* KPdTe in No. 129: r²SCAN+rVV10 mean atomic volume 28 Å3/atom
* SrW4Re2N9 in Amm2: r²SCAN mean atomic volume 12 Å3/atom